Computed values

r2SCAN, with independent particles gives CdSm2Sb4 (P-4m2, No. 115) a 365 nm k value of the film of 2.59 and a film RI at 365 nm of 2.83.

r2SCAN, with independent particles gives MoTaSe4 (P-6m2, No. 187) a 365 nm k value of the film of 1.40 and a film RI at 365 nm of 3.25.

r2SCAN, with independent particles gives B2 CoFe a 365 nm k value of the film of 3.60 and a film RI at 365 nm of 3.09.

r2SCAN, with independent particles predicts that In4Ni4Sr3 (I-43m, No. 217) has a 365 nm k value of the film of 2.13 and a film RI at 365 nm of 1.95.

r2SCAN+U with the gap of HSE06, with independent particles predicts that V5Mg8O16 (P1, No. 1) has a 365 nm k value of the film of 0.07 and a film RI at 365 nm of 1.95.

r2SCAN, with independent particles gives Nb3NiSe6 (P6_322, No. 182) a 365 nm k value of the film of 1.54 and a film RI at 365 nm of 2.98.

r2SCAN+rVV10, with independent particles gives Mn7Zr6 (C2/m, No. 12) a 365 nm k value of the film of 2.74 and a film RI at 365 nm of 2.33.

r2SCAN with the gap of HSE06, with independent particles predicts that AlZnSbTe (R3m, No. 160) has a 365 nm k value of the film of 1.39 and a film RI at 365 nm of 4.16.

r2SCAN, with independent particles gives cubic indium nitride a 365 nm k value of the film of 0.57 and a film RI at 365 nm of 2.52.

r2SCAN with the gap of HSE06, with independent particles gives double perovskite RuGdSr2O6 a 365 nm k value of the film of 0.59 and a film RI at 365 nm of 2.44.

r2SCAN, with independent particles gives SnPd2Sr2 (Fdd2, No. 43) a 365 nm k value of the film of 1.97 and a film RI at 365 nm of 1.61.

r2SCAN, with independent particles predicts that Pr2RhAu (P21/m) has a 365 nm k value of the film of 2.89 and a film RI at 365 nm of 1.97.

r2SCAN, with independent particles gives MgNi5B2 (Immm) a 365 nm k value of the film of 2.52 and a film RI at 365 nm of 2.18.

r2SCAN, with independent particles predicts that InAg3Y4 (R-3m, No. 166) has a 365 nm k value of the film of 2.16 and a film RI at 365 nm of 2.18.

r2SCAN+rVV10, with independent particles gives InTi2N MAX phase a 365 nm k value of the film of 2.12 and a film RI at 365 nm of 2.49.

r2SCAN, with independent particles predicts that orthorhombic CoMnSi has a 365 nm k value of the film of 2.43 and a film RI at 365 nm of 2.34.